{"compound": "triclinic SbBO3", "space_group": "P-1, no. 2", "system": "nanosheet, 4 monolayers", "method": "r2SCAN+D3(BJ)", "electron effective mass m* [m_e]": 1.36}
{"compound": "orthorhombic LaAt3", "space_group": "Cmcm, no. 63", "system": "nanosheet, 1 monolayer", "method": "HSE06+D3(BJ)", "electron effective mass m* [m_e]": 0.84}
{"compound": "rhombohedral LaBiPbSnO6", "space_group": "R3, no. 146", "method": "OFR2", "electron effective mass m* [m_e]": 0.83}
{"compound": "orthorhombic Cs4Mg2SnSi", "space_group": "Amm2, no. 38", "method": "GGA-PBEsol", "electron effective mass m* [m_e]": 0.19}
{"compound": "orthorhombic ordered Mg0.5Zn0.5Se", "space_group": "Cmmm, no. 65", "method": "HSE06 hybrid DFT", "electron effective mass m* [m_e]": 0.18}
{"compound": "orthorhombic CuGeNO", "space_group": "Pmc21, no. 26", "method": "r2SCAN meta-GGA", "electron effective mass m* [m_e]": 0.51}
{"compound": "monoclinic Sr4Zn2N2AsP", "space_group": "Pm, no. 6", "method": "GGA-PBEsol", "electron effective mass m* [m_e]": 0.65}
{"compound": "monoclinic In2Al3P4Sb", "space_group": "Cm, no. 8", "method": "HISS", "electron effective mass m* [m_e]": 0.32}
{"compound": "K2Mg2AsBi", "space_group": "P4mm", "method": "HLE17", "electron effective mass m* [m_e]": 0.17}
{"compound": "cubic ordered BaTe0.25Se0.75", "space_group": "Im-3m, no. 229", "method": "r2SCAN meta-GGA", "electron effective mass m* [m_e]": 0.34}
{"compound": "HgGaAlS3Se", "space_group": "P1", "method": "WC", "electron effective mass m* [m_e]": 0.19}
{"compound": "orthorhombic ScAgHfS4", "space_group": "Imma, no. 74", "method": "MGGAC", "electron effective mass m* [m_e]": 0.46}
{"compound": "Al2GeSe", "space_group": "I-42d", "method": "r2SCAN meta-GGA", "electron effective mass m* [m_e]": 0.34}
{"compound": "MgZnCdSe2Te", "space_group": "Cmc21", "method": "r2SCAN meta-GGA", "electron effective mass m* [m_e]": 0.15}
{"compound": "Al2InGaTe2Se2", "space_group": "Pm", "method": "rev-vdW-DF2", "electron effective mass m* [m_e]": 0.10}
{"compound": "monoclinic In3AlGaSbAs4", "space_group": "Cm, no. 8", "method": "r2SCAN meta-GGA", "remark": "doubtful: the gap is so narrow that the bands may be inverted", "electron effective mass m* [m_e]": 0.03}
{"compound": "monoclinic Cs2KNaAu2As2", "space_group": "Pm, no. 6", "method": "r2SCAN meta-GGA", "electron effective mass m* [m_e]": 0.51}
{"compound": "orthorhombic ordered Ga0.5Al0.5Sb", "space_group": "Pca21, no. 29", "method": "MVS", "electron effective mass m* [m_e]": 0.09}
{"compound": "1T-SnS2", "method": "PBEsol+D3", "electron effective mass m* [m_e]": 0.31}
{"compound": "GaB3N3P", "space_group": "P3m1", "method": "HSE06 hybrid DFT", "electron effective mass m* [m_e]": 0.46}
{"compound": "orthorhombic Pb2HgF6", "space_group": "Immm, no. 71", "method": "r2SCAN meta-GGA", "electron effective mass m* [m_e]": 1.11}
{"compound": "monoclinic SnTeS4", "space_group": "C2/m, no. 12", "system": "nanosheet, 3 monolayers", "method": "rVV10", "electron effective mass m* [m_e]": 0.44}
{"compound": "rhombohedral HfS2", "space_group": "R-3m, no. 166", "method": "HSE06+D3", "electron effective mass m* [m_e]": 0.54}
{"compound": "hexagonal WSSe", "space_group": "P-6m2, no. 187", "method": "rev-vdW-DF2", "electron effective mass m* [m_e]": 0.44}
{"compound": "monoclinic ScBiSb2Se6", "space_group": "Cm, no. 8", "method": "HSE06+D3", "electron effective mass m* [m_e]": 0.32}
{"compound": "monoclinic RbSc5Te8", "space_group": "C2/m, no. 12", "method": "r2SCAN meta-GGA", "remark": "doubtful", "electron effective mass m* [m_e]": 0.55}
{"compound": "monoclinic Ba2ZnNAs", "space_group": "P21/m, no. 11", "method": "PBEsol+D3(BJ)", "remark": "doubtful", "electron effective mass m* [m_e]": 0.31}
{"compound": "trigonal MnCr2O8", "space_group": "P-3, no. 147", "system": "nanosheet, 1 monolayer", "method": "HISS", "electron effective mass m* [m_e]": 3.57}
{"compound": "orthorhombic Ba2CdAsP", "space_group": "Ima2, no. 46", "method": "GGA-PBEsol", "electron effective mass m* [m_e]": 0.41}
{"compound": "monoclinic Ca3Y3P3Te2S", "space_group": "Cm, no. 8", "method": "MGGAC", "remark": "doubtful", "electron effective mass m* [m_e]": 0.35}
{"compound": "monoclinic Rb2CaZn2S4", "space_group": "C2/m, no. 12", "method": "r2SCAN+D4", "electron effective mass m* [m_e]": 0.30}
{"compound": "monoclinic Sr2Pb4TeSe5", "space_group": "C2, no. 5", "method": "HSE06 hybrid DFT", "remark": "doubtful", "electron effective mass m* [m_e]": 0.22}